Calculated properties

[r2SCAN+rVV10] Ba4PbSeBr2 (P2/m): E_form = -1.8 eV/atom
[r2SCAN+rVV10] AsI (C2/m): E_form = -0.1 eV/atom
[DFT (r2SCAN)] Ag7S2F2 (C2/m, No. 12): E_form = -0.4 eV/atom
[DFT (r2SCAN)] MgZr2F10 (C2/c, No. 15): E_form = -4.0 eV/atom
[DFT (r2SCAN)] Y5PtGa2 (I4/mcm): E_form = -0.7 eV/atom
[DFT (r2SCAN)] Ra4LuIr3O12 (R-3m, No. 166): E_form = -2.2 eV/atom
[r2SCAN+rVV10] Rb3NbPoSe3 (R3m, No. 160): E_form = -1.2 eV/atom
[DFT (r2SCAN)] CsAsTeO6 (P312, No. 149): E_form = -1.4 eV/atom
[r2SCAN+U] LaCeF6 (Amm2): E_form = -4.5 eV/atom
[r2SCAN+U] Fe2Ge3O8 (C2/m, No. 12): E_form = -1.8 eV/atom
[r2SCAN+rVV10] PdAsTe4 (P2/m, No. 10): E_form = -0.1 eV/atom
[DFT (r2SCAN)] K3CrO3F3 (R3, No. 146): E_form = -2.4 eV/atom
[DFT (r2SCAN)] TaRhPd2 (P4/mmm): E_form = -0.5 eV/atom
[DFT (r2SCAN)] Y3Co2Zn9 (Immm, No. 71): E_form = -0.3 eV/atom
[r2SCAN+rVV10] AgAm2Cl8 (C2/m, No. 12): E_form = -1.9 eV/atom
[r2SCAN+rVV10] C14H11NO (P2_1, No. 4): E_form = 0.0 eV/atom